Computed values

Compound & Symmetry & Functional & Net moment [μB/atom] \\
\hline
NpBr3 & P63/m & PBEsol & 1.00 \\